Calculated properties

compound	space group	case	functional	remark	result
decomposition of surface-bound MoO2I2 to surface-bound MoOI2 and O on Mo(321) with 5.4 coadsorbed I atoms per nm²	-	surface cell area 1.11 nm²	r2SCAN+rVV10//rev-vdW-DF2	the same calculation in rev-vdW-DF2 missed its lab check on clean surfaces' barriers; the layer rearranges into a higher form than its reference, and a lower one may exist; the barrier may be far too high, as the path may not begin at the reactant's lowest pose	transition-state energy relative to the adsorbed reactant 0.83 eV
monoclinic HfO2	P2_1/c	substitutional As impurity at the Hf site, q = +1	HSE06 hybrid DFT	-	on-site spring constant k_min of arsenic in the most compliant direction 24.7 eV/Å²; middle eigenvalue of the on-site force-constant matrix of As 31.9 eV/Å²; on-site force constant of As along the stiffest direction 34.6 eV/Å²
amorphous In-Ga-Zn oxide (In:Ga:Zn = 1:3:6)	-	O atom (bonded to 1 Ga and 3 Zn at 1.94 to 2.22 Å), defect-free, quenched sample 5	r2SCAN with semicore states	such values missed their lab check; a learned potential made the glass	¹⁷O C_Q 3.22 MHz
HfZrO4 (hafnium zirconium oxide)	Pc	Y–vacancy complex (Y_{Zr}–V_{O}), polar orthorhombic phase, Hf and Zr in alternate (001) planes, charge +2, spin 1/2, on the O site with 1 Hf and 2 Zr at a mean 2.11 Å, about C1 symmetry, nucleus: O with 2 Hf at 2.11 to 2.14 Å, 1 O at 2.30 Å and 1 Y at 2.35 Å, with the most spin	r2SCAN on HSE06 geometries	-	nuclear quadrupole coupling constant of ¹⁷O -8.14 MHz; Voronoi spin population of the atom 0.514 electrons
clean Ir(111) surface	-	Co atom (bonded to N and 3 C) of intact adsorbed Co(CO)3(NO), at a coverage of 0.98/nm²	PBEsol ΔSCF on r2SCAN+rVV10 geometries	its lab check passed, but had no case like this; its calibration, in a metal, may not carry over; at best metastable, as a reacted form is lower; less sure for a transition metal in a compound	Co 2p3/2 core-level binding energy relative to E_F (calibrated against one experimental peak) 779.13 eV
Si_i near the SiO2/Si3N4 interface	-	1.8 Å into the amorphous SiO2 from interface 1, bonded to 1 N + 2 O + 1 Si at charge +2, bonded to 2 O + 2 Si at charge 0, Fermi level at the VBM of amorphous Si3N4, against Si	HSE06 hybrid DFT	one site in one model; includes a wider rearrangement of the stack; the defect moves or rebonds away from this site; not checked against measurements	E_f (q = 0) 2.01 eV
gaseous AlMe(O2CH)	-	name: (formato)(methyl)aluminium	G0W0@ωB97X-D3(BJ)//ωB97X-D3(BJ)	not checked against measurements	negative of the energy of occupied level 1 relative to vacuum, counted from the highest, degenerate levels grouped 7.6 eV; negative of the energy of occupied level 2 relative to vacuum, counted from the highest, degenerate levels grouped 10.9 eV; negative of the energy of occupied level 3 relative to vacuum, counted from the highest, degenerate levels grouped 11.4 eV; negative of the energy of occupied level 4 relative to vacuum, counted from the highest, degenerate levels grouped 12.5 eV; negative of the energy of occupied level 5 relative to vacuum, counted from the highest, degenerate levels grouped 13.9 eV; negative of the energy of occupied level 6 relative to vacuum, counted from the highest, degenerate levels grouped 14.3 eV
MgO (magnesium oxide)	-	substitutional Pd impurity at the Mg site, total spin moment of 1 μB in the +1 charge state and 2 μB in the 0 charge state	HSE06 hybrid DFT	-	mass-weighted atomic displacement between the relaxed +1 and 0 charge states 1.43 amu^½ Å; maximum displacement of any atom between the q = +1 and q = 0 geometries 0.15 angstrom
otherwise H-saturated Si(110) surface	-	band of the Ge-Si stretch of SiH bonded to two Cl and Ge (one mode per cell) at the reacting site after the step SiH2Cl2(g) → SiHCl2* + H* (at two bonded surface atoms (bare Ge and bare Ge)), cell area 1.3 nm²	r2SCAN+rVV10	the product may have lower forms	harmonic vibrational frequency 331 cm⁻¹; harmonic band position after H → D exchange 319 cm⁻¹
initially bare rutile GeO2(110), after replacing 8.4 O per nm² by S	-	1.07 nm² cell	HSE06//r2SCAN+rVV10	a rebuilt layer, which a real surface needn't reach; sensitive to the slab's thickness	VBM of the upper half of the slab vs. vacuum -7.26 eV; E_LUMO − E_vac for the upper half of the slab -4.84 eV
polar Pca2₁ Hf0.5Zr0.5O2 containing Er on 6.25% of cation sites together with compensating O-site vacancies on 1.56% of O sites	-	in-plane cell vectors of the polar phase's (111) plane scaled by 0% biaxial strain, own orientation of lowest energy, one special quasi-random Hf15Zr15Er2O63 cell	r2SCAN+rVV10	-	unit-cell volume per cation site 33.85 Å³; σ_∥ (mean in-plane stress, tensile positive) 0.2 GPa
α-quartz SiO2	-	C–K complex (C_{Si}–K_{i}), lowest-energy structure taken separately for each charge	DD-r2SCAN	depends on the cell's size; not checked against measurements	relaxation volume (charge state +1, electron reservoir at the VBM) -7.3 Å³; V_rel (q = +1, E_F = CBM) 13.4 Å³; dE_f/dε_∥ ((001) biaxial strain, tension positive, charge state +1, E_F = E_VBM) -10 meV/%; rate of change of the formation energy with uniaxial-stress tensile strain along [100], q = +1, Fermi energy at the valence band edge, lowest value over orientations -55 meV/%; upper limit over orientations of the formation energy vs. tensile strain slope, uniaxial stress along [100], charge +1, Fermi energy at the valence band edge 35 meV/%